Calculated properties

RPBE//rev-vdW-DF2 predicts that the reaction Ir(EtCp)(chd)* → Ir(cyclo[CH2CHCHCHCHCH])(EtCp)* + H* on Ir(111) precovered with 5.6 CO per nm² (1.61 nm² cell, chd: 1,3-cyclohexadiene) (remark: the reactant is unbound in this method, so this means little) has an activation barrier from the adsorbed reactant of 0.71 eV.
rev-vdW-DF2 predicts that the reaction Rh(C2H4)2(acac)* → Rh(C2H4)2* + acac* on Rh(111) precovered with 15.9 Zn per nm² (1.57 nm² cell, acac: acetylacetonate) (remark: this method missed its lab check on clean surfaces' barriers; DFT didn't follow the whole path) has an activation barrier from the adsorbed reactant of 0.66 eV and an energy of the transition state relative to the gas-phase reactant of -0.14 eV.
rev-vdW-DF2 predicts that the decomposition of N2O* into NO* and N* over Ru(0001) with MeCp preadsorbed at 1.9 × 10¹⁴ cm⁻² (surface cell area 1.59 nm²) (remark: this method missed its lab check on clean surfaces' barriers) has an activation barrier from the adsorbed reactant of 0.17 eV, a reverse activation barrier from the separately adsorbed products of 2.34 eV and an energy of the transition state relative to the gas-phase reactant of -1.24 eV.
rev-vdW-DF2 gives the reaction MoO2(acac)2* → MoO2(acac)* + acac* on Mo(321) precovered with 5.4 CH3 per nm² (1.67 nm² cell, acac: acetylacetonate) (remark: this method missed its lab check on clean surfaces' barriers; the layer rearranges into a higher form than its reference, and a lower one may exist; the barrier may be far too high, as the path may not begin at the reactant's lowest pose; the search may have missed a lower arrangement of the layer; DFT didn't follow the whole path) an activation barrier from the adsorbed reactant of 1.39 eV.
r2SCAN+rVV10//rev-vdW-DF2 predicts that the NO(a) → N(a) + O(a) dissociation step on the Al-terminated Ni2Al3(10-11) facet (remark: the same calculation in rev-vdW-DF2 missed its lab check) has an activation barrier from the adsorbed reactant of 0.10 eV.
r2SCAN+rVV10//rev-vdW-DF2 predicts that the reaction CO* → C* + O* on Al/Ru-terminated RuAl(110) (remark: the same calculation in rev-vdW-DF2 missed its lab check; the slab's lower magnetic state isn't used) has an activation barrier from the adsorbed reactant of 1.76 eV and an energy of the transition state relative to the gas-phase reactant of -0.66 eV.
rev-vdW-DF2 gives Si3H8* → SiH3SiHSiH3* + H* on F-precovered, Si-terminated tetragonal MoSi2(112) (14.5 F/nm²) (surface cell area 1.24 nm²) (remark: this method missed its lab check on clean surfaces' barriers; the surface itself rearranges; the layer rearranges into a lower form than its reference; the layer has a lower arrangement that the search missed; counts from the reactant's rearranged layer; may include a further rebuilding of the surface) an activation barrier from the adsorbed reactant of 1.26 eV.
optB88-vdW//rev-vdW-DF2 predicts that the reaction Si2H6* → 2 SiH3* on Si-terminated IrSi(011) (axes b < a < c) precovered with 4.4 PF3 per nm² (surface cell area 1.57 nm²) (remark: the same calculation in rev-vdW-DF2 missed its lab check on clean surfaces' barriers; only an estimate, as no saddle converged; further bonds break past the saddle) has an activation barrier from the adsorbed reactant of 1.52 eV and an energy of the transition state relative to the gas-phase reactant of 1.04 eV.
RPBE//rev-vdW-DF2 gives the reaction Al(CH3)2Cl* → Al(CH3)Cl* + CH3* on Al/Ni-terminated NiAl(110) precovered with 7.5 Cl per nm² (0.94 nm² cell) (remark: the layer rearranges into a higher form than its reference, and a lower one may exist; an adsorbed state may be short-lived; only an estimate, as no saddle converged; the reactant is unbound in this method, so this means little) an activation barrier from the adsorbed reactant of 0.86 eV.
RPBE//rev-vdW-DF2 gives the reaction Co(EtCp)2* → Co(EtCp)* + (EtCp)* on Si-terminated CoSi2(111) precovered with 16.1 Si per nm² (surface cell area 1.49 nm²) (remark: DFT didn't follow the whole path) an activation barrier from the adsorbed reactant of 1.89 eV and an energy of the transition state relative to the gas-phase reactant of 1.50 eV.
optB88-vdW//rev-vdW-DF2 gives the reaction Al(iPr-amd)(CH3)* → Al(CH3)* + iPr-amd* on Al/Cu-terminated θ-CuAl2(101) (iPr-amd: N,N'-diisopropylacetamidinate) (remark: the same calculation in rev-vdW-DF2 missed its lab check; the surface itself rearranges) an activation barrier from the adsorbed reactant of 1.26 eV.
rev-vdW-DF2 predicts that SiCl2I* dissociation to SiClI* and Cl* on NiSi(010) with mixed Ni/Si termination (indexed with b < a < c) (remark: this method missed its lab check) has an activation barrier from the adsorbed reactant of 0.16 eV.